Computed values

compound & space group & system & functional & remark & result \\
\hline
C & Fd-3m & Ti on C's site, charge +1, spin 1/2, about C1 symmetry, nucleus: C with 4 C at 1.48 to 1.57 Å, 2.68 Å from the atom with the most spin & r²SCAN on HSE06 geometries & in a test radical the isotropic part was over 25% off the all-electron value & isotropic ¹³C hyperfine coupling a 7.08 MHz; axial ¹³C hyperfine coupling b (A∥ = a + 2b) 0.55 MHz \\
3C-silicon carbide & F-43m & Co on the Si site (Co_Si), 3C polytype, charge -1, spin 2, about D2d symmetry, nucleus: C with 4 Si at 1.88 to 1.89 Å, 3.61 Å from the atom with the most spin, mean of 8 alike & PBEsol on HSE06 geometries & not a gapped ground state in this method & isotropic ¹³C hyperfine coupling a 0.04 MHz; axial ¹³C hyperfine coupling b (A∥ = a + 2b) 0.27 MHz; net spin on the atom (in its Voronoi cell) 0.005 electrons \\